According to DD-PBE0 on HSE06 geometries, technetium at the indium position in c-In$_{2}$O$_{3}$ (charge +1, spin 3/2, on the In site with 6 O at a mean 2.18 Å, about S6 symmetry, nucleus: In with 6 O at 2.12 to 2.22 Å, 3.84 Å from the atom with the most spin, mean of 6 alike) has a NQCC of ¹¹⁵In of -122 MHz and a net unpaired spin inside the atomic Voronoi polyhedron of 0.003 electrons.